Computed values

optB86b-vdW run on bilayer of BiTeI (I-Bi-Te from the bottom) on BiTeI (Te-Bi-I from the bottom) in AbC AcB stacking, stacking written from the bottom layer up, anion sites capitalized (remark: not checked against measurements) finished: VB edge position relative to E_vac on the upper side = -5.643 eV, E_C − E_vac,top = -4.200 eV
HSE06 hybrid DFT run on α-GaN, Mn–P defect pair (MnGa–PN), charge +2, spin 1, about C3v symmetry, nucleus: Ga with 4 N at 1.92 to 2.04 Å, 3.25 Å from the atom with the most spin, mean of 6 alike (remark: the isotropic part lacks core polarization) finished: smallest-magnitude principal value of the ⁶⁹Ga hyperfine tensor = 26.3 MHz, ⁶⁹Ga principal hyperfine coupling constant (second largest in magnitude) = 26.4 MHz, principal value of A(⁶⁹Ga) with the greatest magnitude = 29.6 MHz
DFT (PBEsol) run on hydroxylated (101) face of α-cristobalite SiO2 with 4.9 OH nm⁻² present as single silanols, band of the symmetric Si-C stretch of CH3 bonded to Si (one mode per cell) at the reacting site after the step O-H* + SiMe3(NEt2) → O-SiMe2(NEt2)* + CH4, computational cell 1.6 nm² in area (remark: such values missed their lab check in r2SCAN+rVV10; the product may have lower forms; less sure, as it couples to atoms that were held) finished: harm. freq. = 591 cm^-1
r2SCAN-D4/SMD//B3LYP-D4 with no outer waters run on aqueous conversion of [Co(C6H6NO6)(H2O)2]⁻ (distorted octahedral, quartet, ligand bound by 1 amine N and 3 carboxyl O) to [Co(C6H6NO6)(H2O)3]⁻ (capped octahedral, quartet, ligand bound by 1 amine N and 3 carboxyl O), balanced by liquid water; ligand, in any protonation state: nitrilotriacetate (remark: not checked against measurements) finished: standard Gibbs free energy change at 25 °C = 10.8 kJ/mol
r2SCAN + Landauer transport run on Ni at the Σ9 symmetric tilt GB in bcc W with boundary plane (114) and tilt axis [1-10], solute in place of W, solute density per area 1.17 nm⁻² (remark: this method missed its lab check on pure metals' clean boundaries; the functionals differ widely on the added resistance; may not be converged) finished: impurity-induced excess boundary resistance (resistance × area) = 0.050 fΩ m², specific resistance = 1.37 fΩ m², mean probability of electron backscattering at the interface = 54.5 %, area-normalised Landauer conductance, G/A = 0.3965 ×10¹⁵ S/m²
r2SCAN meta-GGA run on a Ga vacancy with added 3 H near the interface of Al2SiO5 on GaN(0001), 3.5 Å into the GaN from interface 1, the Ga face, (0001), of GaN against Al2SiO5 (remark: one site in one model; a metastable level in HSE06; includes a wider rearrangement of the stack; an unsure charge correction; its depth differs with its charge; the same calculation in HSE06 missed its lab check) finished: energy of the +5/+4 transition level relative to the valence-band edge of GaN = 1.00 eV, energy of the +4/+3 transition level relative to the valence-band edge of GaN = 1.10 eV, energy of the +3/+2 transition level relative to the valence-band edge of GaN = 1.13 eV
r2SCAN on HSE06 geometries run on HfZrO4 (hafnium zirconium oxide) (Pc, #7), Sr–H defect pair (Sr(Hf)–H(i)), polar orthorhombic phase, Hf and Zr in alternate (001) planes, charge 0, spin 1/2, about C1 symmetry, nucleus: Sr with 8 O at 2.30 to 3.03 Å and 1 H at 2.81 Å, part of the defect, 2.32 Å from the atom with the most spin (remark: this charge is never the stable one; the isotropic part lacks core polarization) finished: isotropic ⁸⁷Sr hyperfine coupling constant = -25.2 MHz, ⁸⁷Sr anisotropic hyperfine coupling b (A∥ = a + 2b) = -7.27 MHz
r2SCAN+rVV10 run on bare Mo(110) surface, surface Mo atom (bonded to 10 Mo, and to 2 C and Co of the adsorbate; 0.1 Å below the adsorbate-free surface's top heavy atom; one of 2 alike) beside intact adsorbed dicobalt hexacarbonyl tert-butylacetylene, adsorption density 0.65 nm⁻² (remark: partly dissociated, with a bond stretched by over 18%) finished: shortest Mo–Mo bond length = 2.60 Å, longest Mo-Mo bond distance = 3.18 Å, shortest Mo–C bond length to the adsorbate = 2.19 Å, longest Mo–C bond length to the adsorbate = 2.20 Å, substrate–adsorbate bond distance d(Mo–Co) = 2.58 Å
r2SCAN ΔSCF run on amorphous InGaZnO4 (cooled at 3 K/ps), O atom (of those within 4 Å) whose 1s level changes most at an O vacancy (charge +2) (remark: not checked against measurements; a learned potential made the glass; without the cell's charged background, about 0.2 eV higher per unit of positive charge; some sites aren't minima in HSE06; some sites include a lasting rearrangement of the glass) finished: mean O 1s binding energy of the 4 sites bound to 1 In, 1 Ga and 1 Zn minus that of all O atoms in the defect-free film = 0.10 eV, mean O 1s binding energy of the 4 sites bound to 1 In, 1 Ga and 2 Zn minus that of all O atoms in the defect-free film = 0.33 eV
ωB97M-V without VV10//ωB97X-D3(BJ) run on gaseous SeMe(OtBu), name: (tert-butoxo)(methyl)selenium (remark: not checked against measurements) finished: mean static electronic polarizability ⟨α⟩ = 14.4 Å3
RPBE run on one adsorbed Hf atom on an Ir(100) substrate (remark: the same calculation in r2SCAN+rVV10 missed its lab check on metal adatoms) finished: E_ads (vs. isolated atom, negative = bound) = -8.010 eV
r2SCAN ΔSCF on r2SCAN+rVV10 geometries run on clean (101)-oriented anatase-type TiO2 surface, Mo atom (bonded to 6 F, and to O of the surface) of intact adsorbed MoF6, adsorption density 0.86 nm⁻² (remark: not checked against measurements; at best metastable, as a reacted form is lower; less sure, as electrons probably drifted into a level that the hole pulls down; less sure for a transition metal in a compound) finished: Mo 3d5/2 XPS peak shift in binding energy, referenced to Mo with 6 bonded F neighbours in MoF6 vapour = -3.26 eV, final-state relaxation contribution to the Mo 3d5/2 chemical shift from molybdenum bonded to 6 fluorine atoms in the free MoF6 molecule = -2.45 eV
RPBE on rescaled r2SCAN geometries run on cubic PtAl2 intermetallic (Fm-3m, #225), one Ar atom captured by the Pt monovacancy, Ar adjacent to 8 Al (remark: not checked against measurements; the lowest interstitial has a host atom off its site, which may take a high barrier to reach; in the undisturbed crystal it would dissolve less, bind to vacancies much more strongly and perhaps move faster) finished: binding energy of interstitial argon to the vacancy excluding ZPE (positive for attraction) = 1.98 eV, E_b(Ar–vacancy) for interstitial Ar (positive = bound, incl. r²SCAN ZPE) = 1.98 eV
HSE06 on r2SCAN geometries run on a-In–Ga–Zn–O with cation ratio In:Ga:Zn = 1:4:1, O atom (bonded to 1 In and 2 Ga; 3.43 Å from the defect) at an O vacancy (charge +2; the missing O was bonded to 1 In, 2 Ga and 1 Zn; nearest metals Ga at 1.9 Å, Zn at 2.2 Å, In at 2.3 Å, Ga at 2.4 Å and Ga at 3.5 Å) (remark: such values missed their lab check; a learned potential made the glass; includes a lasting rearrangement of the glass) finished: ¹⁷O quadrupole coupling C_Q (eQV_zz/h) = 5.49 MHz
spin-polarized r2SCAN+rVV10 on geometries relaxed without spin run on (001)-oriented ferroelectric PbZr0.5Ti0.5O3 film (P4mm) sandwiched between short-circuited TiN(001) electrodes, 16 cation planes thick, ending in (Zr,Ti)O2 below and PbO above, ordered alloy, rock-salt TiN strained to fit the film, abrupt single-domain model, at the top electrode (remark: the same calculation in r2SCAN+rVV10 missed its lab check; the electrode is strained by up to 5.5%; sensitive to spin; carriers spilled into the film in r2SCAN+rVV10, so barriers and fields reflect a pinned band edge, not the interface; electrons in the film probably pin an interface's barrier; includes any change in the interface's bonding) finished: ΔΦ_B for electrons (P away from electrode − P toward electrode) = -0.21 eV
HSE06 hybrid DFT run on interstitial-type F defect near the boundary of non-crystalline SiO2 on non-crystalline InGaZnO4, 1.7 Å inward from interface 2 in amorphous InGaZnO4, bonded to 1 Ga + 1 Zn at q = +1 and to 1 In + 1 Zn at q = -1 (remark: one site in one model; its depth differs with its charge) finished: net magnetic moment (spin only) in charge state -1 = 0.00 μ_B, F–Zn bond length, the shortest bond of the F atom, in charge state -1 = 2.005 Å, atomic charge of F in the intrinsic atomic orbital basis, charge state -1 = -0.69 e
a collision-limit estimate on PBE0-D3(BJ) with Lindemann falloff run on gas-phase reaction CH3CH2NH2 → CH2NH2 + CH3 (remark: not checked against measurements) finished: log10 of the upper limit to the rate constant in s⁻¹ at 300 °C in 100 Pa of N2 = -11.9
HSE06 hybrid DFT run on baddeleyite-type HfO2, Nb–F defect pair (Nb(Hf)–F(i)), lowest-energy structure taken separately for each charge (remark: the supercell may bias an open shell's anisotropy; not checked against measurements) finished: change in defect formation energy at -1.5% volumetric strain under hydrostatic deformation, charge state -1, Fermi level at the VBM = 39 meV, change in defect formation energy at +1.5% volumetric strain under hydrostatic deformation, charge state -1, Fermi level at the VBM = -16 meV, change in defect formation energy at -2% biaxial strain in the (001) plane for charge state -1, with the Fermi level at the VBM = -8 meV, change in defect formation energy at -1% strain under uniaxial stress along [100], charge state -1, Fermi level at the VBM = 3 meV, change in defect formation energy at +1% strain under uniaxial stress along [100], charge state -1, Fermi level at the VBM = -16 meV
HISS run on a regular Si-Si bond with added H near the interface of SiO2 on Si0.75Ge0.25(001) strained to Si, 1.6 Å into the Si0.75Ge0.25 from interface 1 (remark: one site in one model; a metastable level in HSE06; its depth differs with its charge; the same calculation in HSE06 missed its lab check) finished: energy of the +1/0 transition level relative to the valence-band edge of Si0.75Ge0.25 = 0.82 eV, energy of the 0/-1 transition level relative to the valence-band edge of Si0.75Ge0.25 = 0.83 eV
r2SCAN+rVV10 run on pristine Ru(0001), band of the antisymmetric N-C stretch of CH3 bonded to N (mixed with the rock of CH3 bonded to N; the 3rd highest in wavenumber of 3 such; 2 modes per cell) at the reacting site after the step Ti(NMe2)4 → Ti(NMe2)3* + NMe2*, computational cell 1.0 nm² in area (remark: the product may have lower forms) finished: mean bond distance of the stretching bonds = 1.463 Å, bond-projected interatomic force constant in Cartesian coordinates = 18.2 eV/Å², portion of the band attributable to the stated motion = 47 %
LAK on r2SCAN geometries run on a-In–Ga–Zn–O with cation ratio In:Ga:Zn = 2:1:2, O atom (bonded to 1 In and 2 Zn; 3.09 Å from the defect) at interstitial H (charge -1; as a hydroxyl; nearest metals Zn at 2.5 Å, In at 2.7 Å, In at 2.8 Å, In at 3.0 Å and Zn at 3.1 Å) (remark: such values missed their lab check; a learned potential made the glass; metals trap two of the electrons, and in HSE06 such forms are almost never as stable as charge +1; includes a lasting rearrangement of the glass) finished: ¹⁷O quadrupole coupling C_Q (eQV_zz/h) = 5.02 MHz
HSE06+rVV10 on r2SCAN+rVV10 geometries run on one Cs adatom on free-standing monolayer h-BN with a Stone-Wales defect, relaxed adsorption geometry, approach from above, periodic sheet of 72 atoms (remark: the atom heals the defect) finished: energy of the highest occupied state referenced to the atom-side vacuum level = -2.35 eV, LUMO energy relative to the vacuum level on the atom's side = -1.77 eV
RPBE//rev-vdW-DF2 run on reaction Al(C2H5)Cl2* → AlCl2* + C2H5* on Al/Cu-terminated η2-CuAl(001) (axes b < c < a) finished: reaction barrier measured from the adsorbed reactant = 0.73 eV, TS energy vs. gas-phase reactant = -0.50 eV
transition-state theory on RPBE with r2SCAN+rVV10's prefactor run on a single Sn adatom on TiN(111), with a full layer of NH in the places of the next N (remark: the same calculation in r2SCAN+rVV10 missed its lab check on barriers; an idealized termination) finished: hopping rate per path in the easiest direction at 25 °C = 34000 s⁻¹, hopping rate per path in the easiest direction at 100 °C = 1.4e+06 s⁻¹, hopping rate per path in the easiest direction at 250 °C = 1e+08 s⁻¹, hopping rate per path in the easiest direction at 400 °C = 1.1e+09 s⁻¹